Calculated properties

Task: estimate the PBEsol on HSE06 geometries result for Ir substituting for Hf (IrHf) in monoclinic HfO$_{2}$ (charge -2, spin 1/2, about C1 symmetry, nucleus: O with 3 Hf at 2.04 to 2.13 Å, 3.03 Å from the atom with the most spin) (remark: this charge is never the stable one; the sign means little, as η is near 1).
Answer: ¹⁷O NQCC 0.67 MHz

Q: What does r2SCAN on HSE06 geometries give for the Mg-H pair ($\mathrm{Mg_{Al}}$–$\mathrm{H_{i}}$) in theta-Al$_{2}$O$_{3}$ (charge +1, spin 1/2, on the Al site with 6 O at a mean 1.93 Å, about C1 symmetry, nucleus: O with 3 Al at 1.77 to 1.87 Å, 2.63 Å from the atom with the most spin) (remark: HSE06, which gave the structure, may spread the hole too far)?
A: The ¹⁷O NQCC is 3.15 MHz and the N↑ − N↓ in the atom's Voronoi cell is 0.074 electrons.

Task: estimate the r2SCAN on HSE06 geometries result for S on O's site in HfZrO4 (space group Pc) (polar orthorhombic phase, Hf and Zr in alternate (001) planes, charge +1, spin 1/2, on the O site with 2 Hf and 1 Zr at a mean 2.11 Å, about C1 symmetry, nucleus: O with 2 Zr at 2.14 to 2.28 Å and 2 Hf at 2.15 to 2.30 Å, 2.75 Å from the atom with the most spin) (remark: this charge is never the stable one).
Answer: ¹⁷O NQCC 1.06 MHz and N↑ − N↓ in the atom's Voronoi cell 0.060 electrons

Q: What does r2SCAN on HSE06 geometries give for Zn substituting for Hf (ZnHf) in hafnon (HfSiO$_{4}$) (charge -1, spin 1/2, about Cs symmetry, nucleus: O with 1 Si at 1.61 Å and 2 Hf at 2.12 to 2.25 Å, 2.67 Å from the atom with the most spin, mean of 2 alike) (remark: this charge is never the stable one)?
A: The ¹⁷O NQCC is -2.21 MHz and the N↑ − N↓ in the atom's Voronoi cell is 0.029 electrons.

Q: What does r2SCAN on HSE06 geometries give for the C-Y pair (CO–YZr) in baddeleyite (ZrO$_{2}$) (charge 0, spin 1/2, on the O site with 3 Zr at a mean 2.09 Å, about C1 symmetry, nucleus: O with 3 Zr at 2.04 to 2.15 Å, 2.74 Å from the atom with the most spin) (remark: the sign means little, as η is near 1)?
A: The ¹⁷O NQCC is 0.38 MHz.